DFT results

strontium manganese vanadium oxide SrMnV$_2$O$_8$ (space group P2$_1$/m, monoclinic) by PBE+U => magnetization M 0.25 μB/atom